First-principles data

r²SCANh run on trigonal Cs3(TeO3)Cl (space group P3m1) finished: theoretical minimum vertical gap between the valence and conduction bands = 5.08 eV, theoretical SOC-corrected band gap = 4.87 eV, mass density = 3.72 g/cc, E_hull (compound itself excluded from the hull) = 90 meV atom⁻¹
r²SCAN run on MgVCr2C2 (space group P63/mmc) finished: shear modulus μ = 103 GPa, Young's modulus of elasticity = 247 GPa